Calculated properties

Formula  Space group  Theory  Remark  Formation energy [eV per atom]  observed
orthorhombic La4O4TeS  Cmmm, orthorhombic  DFT-HSE06  -  -3.20  -
tetragonal FeNi5  P4/mmm, tetragonal  r2SCAN-L  -  -0.02  -
tetragonal PdAu2Zn  I-4m2, tetragonal  r2SCAN+rVV10  -  -0.27  -
Mg4Zn4S5Se3  P3m1  DFT-PBEsol  -  -1.03  -
BaSrPd2Ga2Sn4  Amm2  rVV10  doubtful: it includes the strain energy of another functional's geometry  -0.58  -
monoclinic RbTaOI4  C2, monoclinic  r2SCAN+D3(BJ)  -  -1.58  -
tetragonal Sr2CoAuP  P4/mmm, tetragonal  PET-OMat-S (machine-learned potential)  -  -0.48  -
rhombohedral Pb4SSeTe2  R3m, rhombohedral  DFT-HSE06  -  -0.37  -
rhombohedral Y5AlSb6  R3, rhombohedral  DFT (LDA)  doubtful: it includes the strain energy of another functional's geometry  -0.70  -
NbMoAs2  Imm2  AM05  -  -0.51  -
trigonal Mg2Hg2Se3Te  P3m1, trigonal  DFT (LDA)  -  -0.63  -
orthorhombic HfAgPtPd  Pmmm, orthorhombic  DFT-HSE06  doubtful: it includes the strain energy of another functional's geometry  -0.62  -
rhombohedral In4AlPSb4  R3m, rhombohedral  DFT-PBEsol  -  -0.08  -
tetragonal CaRhGe3  I4mm, tetragonal  optB88-vdW  doubtful: it includes the strain energy of another functional's geometry  -0.52  -
TiTe2  P63/mmc  r2SCAN+rVV10  -  -0.73  TiTe2 (P-3m1): formation enthalpy -50.9 kcal/mol
tetragonal RuSe2  P42/mnm, tetragonal  DFT-HSE06  -  -0.22  RuSe2 (pyrite type, Pa-3): formation enthalpy -161.5 kJ/mol, or -0.5579 eV/atom (298 K)
trigonal KYSe2  P-3m1, trigonal  DFT-r2SCAN  -  -2.03  -
tetragonal MgRu2Al3  P4/mmm, tetragonal  r2SCAN+rVV10  -  -0.55  -
trigonal ZrGe2O6  P-31m, trigonal  DFT (LDA)  doubtful: it includes the strain energy of another functional's geometry  -2.63  -
HfTiNi2W2  Imm2  SCAN  doubtful: it includes the strain energy of another functional's geometry  -0.11  -
rhombohedral Sr2CuZn  R3m, rhombohedral  DFT-PBEsol  -  -0.13  -
monoclinic CsAgAsCl6  C2, monoclinic  TM  -  -0.92  -
hexagonal GeP  P-6m2, hexagonal  RPA@r2SCAN  doubtful: it includes the strain energy of another functional's geometry  0.38  GeP (C2/m): formation enthalpy -21 kJ/mol (298.15 K)
cubic LiTaRuGe  F-43m, cubic  SCAN  -  -0.53  -